Simulation summary

r2SCAN+D4 run on monoclinic indium monoselenide (No. 12), isolated sheet, 2 layers thick finished: calculated lowest direct bandgap = 2.057 eV; vs experiment: bulk InSe (rhombohedral, R3m): smallest direct gap = 1.35 eV
r2SCAN meta-GGA run on Au3Mg2 (No. 164), neutral vacancy on the magnesium sublattice (V_Mg), 30-atom host supercell finished: electronic DOS in a window of about ±0.4 eV centered on the Fermi energy = 0.296 states/eV per atom
GGA-PBE run on Hf3S5Te, isolated sheet (remark: doubtful) finished: VBM depth below vacuum = 5.1 eV
MACE-MPA-0 (machine-learned potential) run on TiFeCo2 (No. 225) finished: volume = 12 Å^3/atom
r2SCAN meta-GGA run on PZT 50/50 (Pb2ZrTiO6) (No. 99) finished: calculated largest energy gap near the Fermi level = 2.809 eV, calculated ε(lowest unoccupied) − ε(highest occupied) = 2.809 eV
r2SCAN meta-GGA run on cubic scandium fluoride (remark: doubtful) finished: average electron effective mass = 1.62 m_0
PET-OMat-S (machine-learned potential) run on NbW3 (No. 65), (010) surface plane, 4.5 Å slab finished: surface energy σ = 2.8 J m-2
PET-OMat-S (machine-learned potential) run on FePd2Ni4 (No. 12), (100) surface plane, 12.7 Å slab finished: surface energy σ = 2.0 J m-2